β-gallia, Fe-on-Ga substitution complexed with a Mg-on-Ga substitution (Fe_{Ga}–Mg_{Ga}), charge -1, spin 5/2, on the Ga site with 6 O at a mean 2.00 Å and the Ga site with 6 O at a mean 2.00 Å, about C1 symmetry, nucleus: O with 2 Ga at 1.84 to 1.97 Å, 1 Fe at 2.07 Å and 1 Mg at 2.14 Å, 2.07 Å from the atom with the most spin by DD-PBE0 on HSE06 geometries (remark: the sign means little, as η is near 1) => nuclear quadrupole coupling constant of ¹⁷O -3.41 MHz
monoclinic HfO2 in P21/c, Sc on Hf's site next to interstitial H, charge +1, spin 1/2, about C1 symmetry, nucleus: O with 2 Hf at 2.15 to 2.19 Å and 1 Sc at 2.27 Å, with the most spin by r²SCAN on HSE06 geometries => nuclear quadrupole coupling constant of ¹⁷O -11.4 MHz, N↑ − N↓ in the atom's Voronoi cell 0.663 electrons